* a-InGaZnO₄ obtained at a quenching rate of 270 K ps⁻¹, O atom (bonded to 1 In, 1 Ga and 2 Zn; 2.82 Å from the defect) at an O vacancy (charge 0; the missing O was bonded to 2 In and 2 Zn; nearest metals Zn at 1.5 Å, Zn at 1.9 Å, In at 1.9 Å, In at 2.4 Å and Ga at 3.5 Å): HSE06 on r2SCAN geometries (remark: such values missed their lab check; a learned potential made the glass) quadrupole coupling C_Q of ¹⁷O 3.49 MHz